Calculated properties

TiTaNbN3 in C2/c by LDA => volume per atom 10.0 Å³ per atom
Fe2Co3PdNi2 in Pmm2 by EAM (force field) => volume per atom 11.8 Å³ per atom
CrN in I4/mmm, +2% uniaxial strain along [001] by SevenNet-l3i5 (machine-learned potential) => elastic strain energy 0.311 meV atom⁻¹, applied uniaxial stress (σ > 0 for tension) 0.603 GPa
Ni3Ag3Sn2 in Pm by PET-OMat-S (machine-learned potential) => B0 101 GPa
WTi3Si4 (tungsten titanium silicide) in No. 25, -1% strain applied along the [001] axis by PBEsol => elastic strain energy 0.329 meV atom⁻¹, applied uniaxial stress (σ > 0 for tension) -0.979 GPa
HfZrRuN3 in P-3m1 by PBE => crystallographic density Dx 10.22 g cm⁻³, mean nearest-neighbour distance 2.202 Å, length of lattice vector a 3.257 Å, c lattice constant 14.61 Å, ⟨dNN⟩ (Ru site, 6-fold coordination) 2.163 Å
NaK2AsCl6 in No. 225 by PBE => hole eff. mass (directional harmonic avg.) 2.391 m_0
KAsO3 in Fd-3m, at 16 GPa by PBE => length of lattice vector a 9.736 Å, crystallographic density Dx 4.664 g cm⁻³, mean nearest-neighbour distance 1.973 Å, minimum distance from As to its nearest neighbors 1.853 Å, longest As–X distance (X = first-shell neighbor) 1.853 Å, relative change in volume ΔV/V0 -9.931 %
SnGeSi4O12 in No. 5, (001) plane strained biaxially by +2%, remaining dimensions unchanged by revPBE+D3 => calculated Eg 3.66 eV
Cd3ZnS2Se2 in R3m, +3% biaxial strain in the (11-20) plane, other dimensions held by Stillinger-Weber (force field) => elastic strain energy 20.11 meV atom⁻¹, average in-plane stress (tensile positive) 4.024 GPa
NiAg in P-6m2 by LDA (VWN) (remark: doubtful) => magnetization M 0.09 μ_B/atom
ordered Zr0.5Ti0.5Se2 in No. 10, biaxial ε∥ = -0.5%, (100) plane by PBE+D3(BJ) => longest Se–X distance (X = first-shell neighbor) 2.660 Å, out-of-plane strain normal to (100) 0.265 %
Ruddlesden-Popper MoSr2O4 by CHGNet 0.3.0 (machine-learned potential) => volume per atom 15.0 Å³ per atom
Th-Rh compound ThRh2 in No. 194, external pressure of 4.5 GPa by r2SCAN => lowest optical-branch frequency at the BZ center (negative for an imaginary mode) 64.48 1/cm
HfTi2VSi8 in Pm by rVV10 => density of states within about 0.4 eV of the Fermi energy 0.417 states/eV per atom
Ca2IrCrO6 in P-1 by PBE+U => length of lattice vector a 5.393 Å, unit-cell parameter b 5.582 Å, c lattice constant 7.697 Å